- a-InGaZnO4, mean spectrum of 8 random O atoms, defect-free, quenched sample 1, 1 eV broadening, energy scale calibrated to ZnO's measured peak: r²SCAN with half a core hole (remark: not checked against measurements; a learned potential made the glass) O K-edge peak absorption cross section (single peak) 0.93 Mb